DFT results

crystal  case  theory  remark  mean harmonic wavenumber weighted by IR intensity [cm⁻¹]
uncovered InAs(110)  band of the C-H stretch of CH3 bonded to N (the higher in wavenumber of 2 such; 2 modes per cell) at the reacting site after the step SiMe3(NMe2) → SiMe3* + NMe2*, 1.6 nm² cell  PBEsol  the product may have lower forms  2867